DFT (r2SCAN) run on Al3GaZn2Ti2 (Cmmm) finished: theoretical density = 5.23 g/cc, formation energy ΔE_cp relative to the most competing phases = -1 meV per atom, cohesive energy of the solid = 3.67 eV atom⁻¹, N(E_F) = 0.28 per eV per atom
DFT (r2SCAN) run on Al2HgS4 (I-4) finished: theoretical density = 3.98 g/cc, formation energy ΔE_cp relative to the most competing phases = -34 meV per atom [observed: density 4.11 g/cm³ (tetragonal, chalcopyrite type, X-ray density)]
r2SCAN+rVV10 run on MgCaSi2P4 (C2) finished: theoretical density = 2.44 g/cc, cohesive energy of the solid = 4.09 eV atom⁻¹
r2SCAN+rVV10 run on Li5TiP3 (Imm2) finished: theoretical density = 1.95 g/cc, formation energy ΔE_cp relative to the most competing phases = 9 meV per atom, cohesive energy of the solid = 3.51 eV atom⁻¹
DFT (r2SCAN) run on BiCs2H (Pnma) finished: theoretical density = 4.43 g/cc, formation energy ΔE_cp relative to the most competing phases = 13 meV per atom
DFT (r2SCAN) run on GaCoRh2 (P4/mmm) finished: theoretical density = 10.45 g/cc, formation energy ΔE_cp relative to the most competing phases = -2 meV per atom, cohesive energy of the solid = 5.00 eV atom⁻¹, N(E_F) = 0.53 per eV per atom
r2SCAN+rVV10 run on KCu4As2 (R-3m) finished: theoretical density = 6.01 g/cc, formation energy ΔE_cp relative to the most competing phases = -15 meV per atom, cohesive energy of the solid = 3.59 eV atom⁻¹, N(E_F) = 0.28 per eV per atom
DFT (r2SCAN) run on LaBAs2 (I-42d) finished: theoretical density = 6.13 g/cc, cohesive energy of the solid = 4.58 eV atom⁻¹, N(E_F) = 0.23 per eV per atom
r2SCAN+rVV10 run on Na4Hf3Se14 (C2/c) finished: theoretical density = 5.15 g/cc, formation energy ΔE_cp relative to the most competing phases = 75 meV per atom, cohesive energy of the solid = 3.99 eV atom⁻¹
DFT (r2SCAN) run on Ga3In6Pt2K (P6/mmm) finished: theoretical density = 8.04 g/cc, cohesive energy of the solid = 3.34 eV atom⁻¹, N(E_F) = 0.234 per eV per atom
DFT (r2SCAN) run on CeFeB4 (Cmmm) finished: theoretical density = 6.59 g/cc, formation energy ΔE_cp relative to the most competing phases = 48 meV per atom, cohesive energy of the solid = 6.07 eV atom⁻¹, N(E_F) = 0.24 per eV per atom
DFT (r2SCAN) run on Sn2Li5 (R-3m) finished: theoretical density = 3.58 g/cc, formation energy ΔE_cp relative to the most competing phases = 0 meV per atom, cohesive energy of the solid = 2.49 eV atom⁻¹, N(E_F) = 0.15 per eV per atom [observed: density 3.54 g/cm³ (rhombohedral, from lattice constants)]
r2SCAN+rVV10 run on InI2Cl (I4/mmm) finished: theoretical density = 4.85 g/cc, formation energy ΔE_cp relative to the most competing phases = 168 meV per atom, cohesive energy of the solid = 2.44 eV atom⁻¹
DFT (r2SCAN) run on Al3ScC3 (R3m) finished: theoretical density = 3.30 g/cc, formation energy ΔE_cp relative to the most competing phases = 26 meV per atom
DFT (r2SCAN) run on AlIn5Hf4 (P4/m) finished: theoretical density = 10.42 g/cc, formation energy ΔE_cp relative to the most competing phases = 30 meV per atom, cohesive energy of the solid = 4.37 eV atom⁻¹, N(E_F) = 0.47 per eV per atom
DFT-PBEsol run on Ti2BaSe4 (P2/m) finished: theoretical density = 5.24 g/cc, N(E_F) = 0.74 per eV per atom